First-principles data

Calculations on Co(CO)3(NO) adsorbate on a hydroxylated monoclinic ZrO2(-111) surface with a bridging OH coverage of 4.5 per nm² (coverage 0.75 × 10¹⁴ cm⁻², molecular state) with r2SCAN+rVV10 yield a closest bonding distance of adsorbate O to surface Zr of 2.65 Å and a largest change in cobalt-carbon bond length on adsorption of -0.021 Å.